We ran CCSD(T)//PBE0-D3(BJ) on the gas-phase reaction HfCl(OMe)3 → HfCl(OMe)2 + OMe (remark: not checked against measurements) and found that its bond dissociation enthalpy at 298 K is 505.9 kJ mol⁻¹.